| Formula | Symmetry | System | Method | Remark | Result |
|---|---|---|---|---|---|
| GaAl3AsSb3 | P3m1, #156 | - | MACE-MPA-0 (machine-learned potential) | - | volume 28.5 Å³/atom |
| Zr2N2Se | P63/mmc, #194 | (10-11) face, 9.2 Å thin film | HISS | - | ionization potential 6.50 eV |
| Pd2Au2Bi | - | (100)-oriented film, film thickness ~14 Å, plane indexed on the ordered lattice, Ag replacing the outermost Au atoms | hybrid DFT (HSE06) | - | density of states within about 0.2 eV of the Fermi level 0.371 states/eV per atom |
| MgYAl4 | P-3m1 | (10-10) surface, 14.3 Å film | DFT (r2SCAN) | - | density of states within about 0.2 eV of the Fermi level 0.489 states/eV per atom |
| Sr2IrCoSi2 | P-4m2, #115 | Pt substituting for Ir (Pt_Ir), 1/4 substitution | hybrid DFT (HSE06) | doubtful: it includes the strain energy of another functional's geometry | substitution energy 0.02 eV |
| Cu2ZnSiSe4 | Pmn21, #31 | Sb substituting for Si (Sb_Si), 1/4 substitution | DFT (r2SCAN) | - | lattice constant a 7.820 Å; lattice constant b 6.834 Å; lattice constant c 6.518 Å; mean distance from the doped site to its 4 nearest neighbours 2.657 Å; change in volume per atom 3.047 % |
| LaFeSi3 | I4mm, #107 | neutral Fe self-interstitial (Fe_i), pure-element reservoirs, 25-atom supercell | DFT-PBEsol | - | formation energy 0.51 eV |
| K2FeNiCl6 | C2, #5 | - | DFT-PBEsol | - | highest zone-centre vibration of the computed cell 357.9 cm⁻¹; largest spin moment on one atom 3.453 μB |